Simulation summary

Formula	Case	Method	Remark	Nearest-neighbor distance of La [Å]
interstitial La in amorphous Si4O5N2	charge state +1, averaged over the lowest-energy site in each cell	r²SCAN	this method missed its lab check; a learned potential made the glass	2.18
single La interstitial in amorphous SiOₓ, x = 1.75	charge state +2, averaged over the lowest-energy site in each cell	r²SCAN	this method missed its lab check; the glass is a bond-switching model	2.55